Computed values

compound & symmetry & case & method & remark & result \\
\hline
heavily selenium-doped In₂O₃ (Ia-3) with 4.17% oxygen-site substitution (1.9×10²¹ cm⁻³) & - & periodic dopants in charge state q = 0, undoped lattice parameters from r2SCAN, w/o SOC & TASK on r²SCAN geometries & the same calculation in HSE06 missed its lab check; other states lie between the host-like edges & computed change in the band gap on doping (between the host-like band edges) 0.195 eV \\
rutile SnO2 & P42/mnm & Re on Sn's site, in its lowest form at each charge & HSE06 & the supercell may bias an open shell's anisotropy; not checked against measurements & lowest principal value of the elastic dipole (positive if it expands the crystal) (charge 0) -2.7 eV; middle principal value of the elastic dipole (positive if it expands the crystal) (charge 0) -2.7 eV; highest principal value of the elastic dipole (positive if it expands the crystal) (charge 0) -1.9 eV \\